First-principles data

We ran r2SCAN-D4/SMD//B3LYP-D4 with 12 explicit outer waters on the aqueous equilibrium C6H7O7⁻ ⇌ C6H6O7²⁻ + H⁺ (ligand, in any protonation state: citrate) (remark: the method's mean absolute error on like measurements is 2.0 log units) and found that its acid dissociation constant (pKa) at 25 °C is 5.1.
When the aqueous equilibrium [WO(C4H4O6)(OH)2(H2O)] ⇌ [WO2(C4H4O6)(OH)]⁻ + H2O + H⁺ (ligand, in any protonation state: L-tartrate) is calculated with LC-ωPBE-D3(BJ)/SMD//B3LYP-D4 with no outer waters and a literature proton hydration energy (remark: the same calculation in ωB97M-V/SMD missed its lab check; the method's mean absolute error on like measurements is 4.1 log units), the acid dissociation constant (pKa) at 25 °C is -0.7.
We ran r2SCAN-D4/SMD//B3LYP-D4 with 12 explicit outer waters on the reaction [Cu(OH)2(H2O)3](aq) ⇌ [Cu(OH)3(H2O)2]⁻(aq) + H⁺(aq) (remark: the same calculation in ωB97M-V/SMD missed its lab check; the method's mean absolute error on like measurements is 2.6 log units) and found that its acid dissociation constant (pKa) at 25 °C is 7.8.
We ran PBE0-D3(BJ)/SMD//B3LYP-D4 with 12 explicit outer waters on the aqueous equilibrium C6H5N3 ⇌ C6H4N3⁻ + H⁺ (ligand, in any protonation state: benzotriazole) (remark: the method's mean absolute error on like measurements is 1.6 log units) and found that its acid dissociation constant (pKa) at 25 °C is 7.0.
We ran ωB97M-V/C-PCM//B3LYP-D4 with no outer waters and a literature proton hydration energy on the aqueous equilibrium [Ni(HO2)(H2O)5]⁺ ⇌ [Ni(HO2)(OH)(H2O)4] + H⁺ (ligand, in any protonation state: peroxide) (remark: the same calculation in ωB97M-V/SMD missed its lab check) and found that its acid dissociation constant (pKa) at 25 °C is 11.1.
When the acid dissociation [MnCl2(H2O)4] ⇌ [MnCl2(OH)(H2O)]⁻ + H⁺ + 2 H2O in water is calculated with LC-ωPBE-D3(BJ)/SMD//B3LYP-D4 with no outer waters and a literature proton hydration energy (remark: the same calculation in ωB97M-V/SMD missed its lab check; the method's mean absolute error on like measurements is 4.1 log units), the acid dissociation constant (pKa) at 25 °C is 10.0.
We ran r2SCAN-D4/SMD//B3LYP-D4 with 12 explicit outer waters on the aqueous equilibrium C6H6O7²⁻ ⇌ C6H5O7³⁻ + H⁺ (ligand, in any protonation state: citrate) (remark: the method's mean absolute error on like measurements is 2.0 log units) and found that its acid dissociation constant (pKa) at 25 °C is 6.2.
We ran r2SCAN-D4/SMD//B3LYP-D4 with 12 explicit outer waters on the aqueous equilibrium N2H6²⁺ ⇌ N2H5⁺ + H⁺ (ligand, in any protonation state: hydrazine) (remark: the method's mean absolute error on like measurements is 2.0 log units) and found that its acid dissociation constant (pKa) at 25 °C is -1.6.
When the reaction [Te(OH)6](aq) ⇌ [TeO(OH)5]⁻(aq) + H⁺(aq) is calculated with PBE0-D3(BJ)/SMD//B3LYP-D4 with no outer waters and a literature proton hydration energy (remark: the same calculation in ωB97M-V/SMD missed its lab check; the method's mean absolute error on like measurements is 4.1 log units), the acid dissociation constant (pKa) at 25 °C is 10.0.
When the acid dissociation C6H10NO6⁺ ⇌ C6H9NO6 + H⁺ in water (ligand, in any protonation state: nitrilotriacetate) is calculated with DLPNO-CCSD(T)/CBS//B3LYP-D4 plus ωB97M-V/SMD solvation with no outer waters and a literature proton hydration energy (remark: the same calculation in ωB97M-V/SMD missed its lab check; the method's mean absolute error on like measurements is 3.2 log units), the acid dissociation constant (pKa) at 25 °C is 1.4.
When the solution equilibrium C6H6O ⇄ C6H5O⁻ + H⁺ (solvent: water) (ligand, in any protonation state: phenolate) is calculated with ωB97M-V/SMD//B3LYP-D4 with 12 explicit outer waters (remark: the method's mean absolute error on like measurements is 1.1 log units), the acid dissociation constant (pKa) at 25 °C is 8.8 and the standard free energy of reaction (ΔG°_r, 25 °C) is 50.3 kJ mol⁻¹.
We ran r2SCAN-D4/SMD//B3LYP-D4 with 12 explicit outer waters on the acid dissociation [SiF4(OH)(H2O)]⁻ ⇌ [SiF4(OH)2]²⁻ + H⁺ in aqueous solution (remark: the same calculation in ωB97M-V/SMD missed its lab check; the method's mean absolute error on like measurements is 2.6 log units) and found that its acid dissociation constant (pKa) at 25 °C is 8.2.
When the aqueous equilibrium [Mg(NH2OH)(H2O)5]²⁺ ⇌ [Mg(NH2OH)(OH)(H2O)4]⁺ + H⁺ (ligand, in any protonation state: hydroxylamine) is calculated with LC-ωPBE-D3(BJ)/SMD//B3LYP-D4 with no outer waters and a literature proton hydration energy (remark: the same calculation in ωB97M-V/SMD missed its lab check; the method's mean absolute error on like measurements is 4.1 log units), the acid dissociation constant (pKa) at 25 °C is 9.3.
We ran PBE0-D3(BJ)/SMD//B3LYP-D4 with no outer waters and a literature proton hydration energy on the aqueous equilibrium [VO(C2H5NO2)(OH)2(H2O)2]⁺ ⇌ [VO2(C2H4NO2)(H2O)] + 2 H2O + H⁺ (ligand, in any protonation state: glycinate) (remark: the same calculation in ωB97M-V/SMD missed its lab check; the method's mean absolute error on like measurements is 4.1 log units) and found that its acid dissociation constant (pKa) at 25 °C is -4.5.
When the reaction of [GeCl3(OH)] with H2O in water to give [GeCl3(OH)2]⁻ and H⁺ is calculated with PBE0-D3(BJ)/SMD//B3LYP-D4 with 12 explicit outer waters (remark: the same calculation in ωB97M-V/SMD missed its lab check; the method's mean absolute error on like measurements is 2.2 log units; a structure keeps a stray imaginary mode), the acid dissociation constant (pKa) at 25 °C is -1.5.
When the aqueous equilibrium [MoOF3(OH)(H2O)] ⇌ [MoO2F3(H2O)]⁻ + H⁺ is calculated with ωB97M-V/SMD//B3LYP-D4 with no outer waters and a literature proton hydration energy (remark: this method missed its lab check; the method's mean absolute error on like measurements is 4.1 log units), the acid dissociation constant (pKa) at 25 °C is -9.0 and the standard free energy of reaction (ΔG°_r, 25 °C) is -51.6 kJ mol⁻¹.